Calculated properties

PBEsol gives interstitial Ca in cubic BAs (in the lowest form on its migration path) (remark: not checked against measurements) an isotropic principal value of the elastic dipole (positive if it expands the crystal) (charge +2, Fermi level at the valence band top) of 24.6 eV. r2SCAN on HSE06 geometries gives a defect pair of Ga at the Zr position and Nb at the Zr position in monoclinic ZrO₂ (charge -1, spin 1/2, about C1 symmetry, nucleus: O with 1 Nb at 1.99 Å, 1 Zr at 2.03 Å and 1 Ga at 2.09 Å, 1.99 Å from the atom with the most spin) a quadrupole coupling eQVzz/h of ¹⁷O of 0.99 MHz and a net spin on the atom (in its Voronoi cell) of 0.020 electrons. HISS gives a defect pair of a substitutional In dopant and interstitial Ni in Si (net spin 0 μB at charge +1 and 1 μB at charge 0) (remark: a lower electronic state was found; such values missed their lab check) an emission width at 0 K (electron capture at charge +1) of 0.14 eV. r2SCAN+rVV10//rev-vdW-DF2 gives Al(Me-amd) dissociation on Co(0001) (Al(Me-amd)* → Al* + Me-amd*) (Me-amd: N,N'-dimethylacetamidinate) (remark: the same calculation in rev-vdW-DF2 missed its lab check) an activation barrier from the adsorbed reactant of 1.37 eV. r²SCAN gives an O atom (bonded to 2 In and 1 Zn; to 3 In and 1 Zn without the defect; 2.73 Å from the defect) at an O vacancy (charge +2; the missing O was bonded to 4 In; nearest metals In at 2.0 Å, In at 2.5 Å, In at 2.9 Å, In at 3.0 Å and Zn at 3.2 Å) in In-Zn-O in the amorphous phase (In:Zn at. ratio 5:1) (remark: such values missed their lab check; a learned potential made the glass; includes a lasting rearrangement of the glass) a quadrupole coupling C_Q of ¹⁷O of 3.39 MHz and a field-gradient asymmetry η of 0.42. r2SCAN+rVV10 gives SiH(NMe2)3 adsorbed on bare GaAs(110) (coverage 0.74 per nm², intact) a net Bader charge on the adsorbate of 0.06 e and a vacuum level shift on adsorption of -0.97 eV. r²SCAN predicts that NbC (space group Fm3̄m) (in tension along [110], other stresses relaxed) has a transverse strain (along [001], at 1% tensile strain) of -0.1 %, a transverse strain (along [001], at 2.5% tensile strain) of -0.3 %, a transverse strain (along [001], at 5% tensile strain) of -0.7 % and a transverse strain (along [001], at 7.5% tensile strain) of -1.1 %. harmonic transition-state theory on r2SCAN+rVV10//rev-vdW-DF2 gives AlI₂* + CuI* -> AlI₃* + Cu* on Al/Cu-terminated θ CuAl₂ (101) (remark: the same calculation in rev-vdW-DF2 missed its lab check on barriers; a lower path, on which other bonds change too, may exist; only an estimate, as no saddle converged) a log10 of the forward rate constant in s⁻¹ (200 °C, per site at unit coverages) of 9.0, a log10 of the forward rate constant in s⁻¹ (300 °C, per site at unit coverages) of 9.6, a log10 of the forward rate constant in s⁻¹ (400 °C, per site at unit coverages) of 10.0 and a log10 of the backward rate constant in s⁻¹ (300 °C, per site at unit coverages) of 10.1. HSE06 (partly with r2SCAN force constants) + T-matrix and Boltzmann transport gives Ce at the Al position in AlN (neutral, 1 unpaired electron, 1e20 defects/cm³, averaged over directions) (remark: the same calculation in r2SCAN missed its lab check; leaves out scattering by the defect's spin or reorientation) a lattice thermal conductivity at 300 K (with only the defect's mass change) of 132 W/(m K) and a lattice thermal conductivity at 300 K (with only the defect's force-constant change) of 149 W/(m K). PBEsol gives the band of the Si-O stretch of OH bonded to Si and Sn (one mode per cell) at the reacting site before the step Sn-O-H* + HfCl4 → Sn-O-HfCl3* + HCl (earlier: SnCl4 binds at O-H and loses Cl as HCl, then H2O replaces the grafted group's Cl with OH, releasing HCl (three times)) on α-cristobalite SiO₂(101) surface with 4.9 single silanol groups per nm² (1.6 nm² cell) a mean length of the stretching bonds of 1.684 Å. r2SCAN+rVV10 gives the reaction Sn-O + NH3 → Sn-NH2 + H-O of one molecule with one Sn-O bond in non-crystalline ZnSnO₃ (at one 1.96 Å bond picked for a low transition state, with the attacked Sn bonded to 5 O, and the leaving O to 1 Sn and 2 Zn at angles of 110° and 112° to the bond) (remark: barely checked against measurements; a learned potential made the glass; other bonds change too; probably about 0.2 eV too low, to judge by coupled cluster on molecules; the search is unsure in glasses with a metal; the attacked bond doesn't fully break; includes a lasting rearrangement of the glass; a higher saddle may lie on the way) a transition-state energy (relative to the free gas and the empty glass) of 1.01 eV. RPBE on rescaled rev-vdW-DF2 geometries gives N-terminated ε-TaN(101̄1) with one Ta atom 3.3 Å below the surface replaced by Mg (remark: the same calculation in rev-vdW-DF2 missed its lab check on pure metals) a substitution energy (Mg taken from solid Mg, Ta returned to solid Ta) of 1.84 eV. DD-r2SCAN predicts that Sc on Mg's site next to Sc on Mg's site in MgO (space group Fm-3m) (in its lowest form at each charge) (remark: not checked against measurements) has a relaxation volume (charge 0) of 11.2 Å³. BEEF-vdW on rescaled rev-vdW-DF2 geometries predicts that substitutional Zr on one Al site 5.4 Å below the Al-terminated Al₃Ti(110) surface (remark: the same calculation in rev-vdW-DF2 missed its lab check on pure metals) has a substitution energy (Zr taken from solid Zr, Al returned to solid Al) of 1.25 eV. ωB97X-D3(BJ) gives gaseous Ni(CH3CH2O)Cl a dipole moment of 3.14 D. harmonic transition-state theory on optB88-vdW//rev-vdW-DF2 gives the reaction SiHCl3* → SiCl3* + H* on Si-terminated C54-TiSi2(111) precovered with 4.4 CH3CH(CH3)O per nm² (1.36 nm² cell) (remark: the same calculation in rev-vdW-DF2 missed its lab check on clean surfaces' barriers; the surface itself rearranges; the layer rearranges into a lower form than its reference; the layer has a lower arrangement that the search missed; the barrier may be too high, as the path starts above the reactants' lowest state; counts from the reactant's rearranged layer; the top may be too high, as its layer is in a higher form than the reactant's; the search may have missed a lower arrangement of the layer; the barrier may be too low, as DFT didn't follow the whole path; may be too fast, as any rise to the separated fragments isn't counted) a log10 of the forward rate constant in s⁻¹ (200 °C) of -3.0, a log10 of the forward rate constant in s⁻¹ (300 °C) of -0.2 and a log10 of the forward rate constant in s⁻¹ (400 °C) of 1.8. ωB97M-V/SMD//B3LYP-D4 gives cleavage of the boron–nitrogen bond of B(OH)₂-NHBH₂, a cluster model of BN, by water in aqueous solution (3 further explicit waters, in pure water, associative path) (remark: this method missed its lab check; a lower path may exist) a gas-phase electronic part of the Gibbs energy barrier at 25 °C of 102.1 kJ/mol, a continuum solvation part of the Gibbs energy barrier at 25 °C of -37.7 kJ/mol, a zero-point part of the Gibbs energy barrier at 25 °C of -6.0 kJ/mol and a thermal enthalpy part of the Gibbs energy barrier at 25 °C of -1.5 kJ/mol. PW6B95-D3(BJ)//ωB97X-D3(BJ) predicts that the WF₅···GeH₃F product complex formed by gas-phase abstraction from WF₆ by GeH₃ (doublet) (remark: not checked against measurements; strong spin-orbit coupling is left out) has an enthalpy at 298 K relative to the separated reactants of -119.8 kJ/mol. r²SCAN predicts that interstitial O at the coincidence interface of C54 TiSi2(001) with N-terminated TiN(111) (one solute atom per 1.38 nm², matched at 7:19 surface cells, rotated by 4.2°, TiN strained by -3.1% and -3.6%, with a the shortest axis and c the longest) (remark: this method missed its lab check; an idealized interface, with no sites tried inside the TiN; may depend strongly on the coverage; the fracture surfaces are metastable; the host has moments that may be an artifact; the conductor would break within itself first) has a Rice-Wang change in the work of separation per solute atom (negative if embrittling) (solute on the TiSi2 fracture surface) of -1.62 eV and a change in the work of separation per area (solute on the TiSi2 fracture surface) of -0.19 J/m². r2SCAN + harmonic transition-state theory gives Si dangling bond with two Si and one O back bonds near the Si(001)/Al₂O₃ interface (0.6 Å into the Si from interface 1, the upper (001) face of Si against Al2O3, total charge -1, reaction: Si-H + H in a bond of the channel → bare Si + H2) (remark: one path at one site in one model; the bonds that change differ from those named; only H's modes are counted; no tunnelling; the same calculation in HSE06 missed its lab check) a kinetic isotope effect on the forward rate, hydrogen over deuterium (at 125 °C) of 3.8, a kinetic isotope effect on the forward rate, hydrogen over deuterium (at 400 °C) of 2.2, a kinetic isotope effect on the reverse rate, hydrogen over deuterium (at 125 °C) of 3.5 and a kinetic isotope effect on the reverse rate, hydrogen over deuterium (at 400 °C) of 2.6. rev-vdW-DF2 predicts that Pt(CH2)(CH3)(cod) adsorbed on Pt(111) (cod: 1,5-cyclooctadiene) (remark: this method missed its lab check; an adsorbate's ring lies on the surface, and has nearly left its metal) has a formation energy (against Pt(s), CH4(g) and H2(g)) of 8.12 eV. HISS predicts that a Ge vacancy near the interface of SiO2 on Si0.75Ge0.25(110) strained to Si (2.6 Å into the Si0.75Ge0.25 from interface 2, at a site bonded to 4 Si) (remark: one site in one model; includes a wider rearrangement of the stack; the defect moves or rebonds away from this site; not converged with the cell's size; the same calculation in HSE06 missed its lab check) has an effective correlation energy U (charge -1) of 0.32 eV. r²SCAN predicts that F on N's site next to Mn on Ga's site in wurtzite GaN (space group P63mc) (net spin 4 μB at charge +2 and 5 μB at charge +1) (remark: such barriers missed their lab check, and real ones can be far lower) has a Marcus capture barrier (electron capture at charge +2) of 0.52 eV, a classical capture barrier from the configuration-coordinate curves (hole capture at charge +1) of 0.00 eV and a Marcus capture barrier (hole capture at charge +1) of 0.00 eV. PBEsol gives the band of the O-H stretch of OH bonded to two Al (the lower in wavenumber of 2 such; one mode per cell) at the reacting site before the step O-H* + Ru(EtCp)2 → O-Ru(EtCp)* + EtCpH on hydroxylated α-Al₂O₃(0001) (15.3 bridging OH/nm²) (1.4 nm² cell) a mean length of the stretching bonds of 0.973 Å. RPBE//r2SCAN+rVV10 gives the reaction Sc(dmae)3* → Sc vacancy + Sc(dmae)3(g) (dmae = 2-dimethylaminoethoxide) at a top Sc atom (originally bonded to 5 F) on ScF₃(100) at its fivefold site (1.62 nm² cell) (remark: not checked against measurements; crowded by its periodic images; includes a rearrangement of the surface; the vacancy's form may be peculiar to r2SCAN+rVV10) a desorption energy of the etch product of 3.67 eV. RPBE//rev-vdW-DF2 gives CH₃CHI adsorbed on Cl-precovered Rh(111) with 6.0 Cl atoms per nm² (1.01 nm² cell) (remark: the same calculation in rev-vdW-DF2 missed its lab check on clean surfaces) a formation energy (against CH4(g), HI(g) and H2(g)) of 2.51 eV. LDA gives beryllium and titanium co-doped AlN, rocksalt phase, at 4.17% and 4.17% of the cation sites, respectively (stress-free, one quasi-random Al44Be2Ti2N48 cell) (remark: the same calculation in r2SCAN+rVV10 missed its lab check) an energy relative to the wurtzite phase of 182.3 meV per formula unit. ωB97X-D3(BJ) gives the product complex of the gas-phase protolysis Co(Me-amd)2 + HCOOH → Co(Me-amd)(HCOO) + HMe-amd (quartet; HMe-amd: N,N'-dimethylacetamidine, Me-amd: N,N'-dimethylacetamidinate) an entropy at 298 K and 1 bar relative to the separated reactants of -157.5 J/(mol K), a total Hirshfeld charge on the first reactant's atoms of 0.27 e and a net spin population on the first reactant's atoms of 2.91. optB88-vdW//rev-vdW-DF2 predicts that Al(CH3)F2 adsorbed on Al/Ru-terminated RuAl(110) (remark: the same calculation in rev-vdW-DF2 missed its lab check) has an adsorption energy (negative if bound) of -1.67 eV and a formation energy (against Al(s), CH4(g), HF(g) and H2(g)) of -4.02 eV. PBEsol gives Re impurity at the coincidence-matched Cu(111)/Ta(110) (bcc) heterointerface (one solute atom per 0.78 nm², matched at 14:10 surface cells, rotated by 10.2°, Ta strained by 3.1% and -2.7%) (remark: the same calculation in r2SCAN missed its lab check; an idealized interface, with no sites tried inside the Ta; the conductor would break within itself first) a Rice-Wang change in the work of separation per solute atom (negative if embrittling) (solute on the Ta fracture surface) of 0.72 eV. optB88-vdW//rev-vdW-DF2 predicts that HI* + O* → OH* + I* on Ti₅Si₃ (0001), mixed Si–Ti terminated surface (remark: the same calculation in rev-vdW-DF2 missed its lab check; the program warned about an electronic state; an adsorbed atom has sunk below the surface; the barrier may be far too high, as the path may not begin at the reactant's lowest pose) has an activation barrier from the separately adsorbed reactants of 0.75 eV. HSE06 on r2SCAN geometries gives a Zn atom (neighbours O at 1.91, 1.93, 2.01 and 2.01 Å; nearest metal Zn at 2.77 Å; 2.27 Å from the defect) at interstitial H (charge +1; as a hydroxyl; nearest metals Zn at 2.3 Å, Zn at 2.5 Å, Zn at 2.5 Å, Zn at 2.6 Å and Zn at 2.7 Å) in amorphous Ga-Zn oxide (Ga:Zn = 1:5) (remark: such values missed their lab check; a learned potential made the glass) a quadrupole coupling C_Q of ⁶⁷Zn of 15.1 MHz and a field-gradient asymmetry η of 0.74.